SrLaLiSTe2 (space group Cmcm)
functional: HSE06
computed E_g: 1.68 eV

NbCuNi (space group #74), m/n superlattice, m = 1, n = 1
functional: HSE06
electronic density of states near the Fermi level (within about 0.4 eV): 1.017 states/eV per atom

Mo₂RhCo (space group #123)
functional: r2SCAN
electronic density of states near the Fermi level (within about 0.4 eV): 0.717 states/eV per atom

ordered MnAl₀.₅Ga₀.₅ (space group #123)
functional: PET-OMat-S (machine-learned potential)
cell volume per atom: 13.3 Å³/atom

Ir₂SiGeP₂ (space group #6), m/n superlattice, m = 1, n = 1
functional: PBEsol
G_H: 120.5 GPa
E_Hill: 300.3 GPa
maximum phonon frequency at Γ (simulation cell): 482.5 cm⁻¹
VRH Poisson's ratio: 0.246
v_L (polycrystal): 6.019 km s⁻¹
isotropic aggregate V_S: 3.495 km s⁻¹

Ti₃Ge (space group #63)
functional: PET-OMat-S (machine-learned potential)
formation energy per atom: -0.42 eV/atom

TiNi4 (space group R-3m)
functional: PBEsol+DMFT
largest paramagnetic-state d-shell local moment at long times: 0.319 μB
largest equal-time local magnetic moment of any d shell: 1.649 μB
quasiparticle mass renormalization: 2.093

Ta₂Pd (space group #140)
functional: HSE06
computed E_g: 0.00 eV

ordered Sn₀.₅Ge₀.₅Se₂ (space group #82), m/n superlattice, m = 1, n = 1
functional: r2SCAN+D3(BJ)
E_onset (α = 10 μm⁻¹): 2.326 eV
optical reflectivity at a wavelength of 589 nm: 28.45 %
n at 589 nm: 3.282
imaginary refractive index (589 nm): 0.115
n at 193 nm: 1.855
imaginary refractive index (193 nm): 1.845

ordered YSn₀.₅Ge₀.₅ (space group #38), m/n superlattice, m = 1, n = 1
functional: PET-MAD-S 1.6 (machine-learned potential)
Debye temperature from elastic constants: 305.4 K

LaYAl₂O₆ (space group #123), m/n superlattice, m = 2, n = 2
functional: HSE06
cell volume per atom: 10.4 Å³/atom

HfTiRhAu₃ (space group #99), m/n superlattice, m = 1, n = 1
functional: rev-vdW-DF2
electronic density of states near the Fermi level (within about 0.4 eV): 0.634 states/eV per atom

Co₄NiAg (space group #38)
functional: EAM (force field)
G_H: 50.62 GPa
E_Hill: 136.6 GPa
VRH Poisson's ratio: 0.349
v_L (polycrystal): 4.907 km s⁻¹
isotropic aggregate V_S: 2.364 km s⁻¹
Debye temperature from elastic constants: 342.8 K

AgAu₂InBi₂ (space group #115)
functional: PBEsol+D3
cell volume per atom: 24.0 Å³/atom

SrIrO₃ (space group #63)
functional: r2SCAN
total magnetic moment per atom: 0.19 μB per atom

RuRhCo (space group #25)
functional: PBEsol
formation energy per atom: 0.10 eV/atom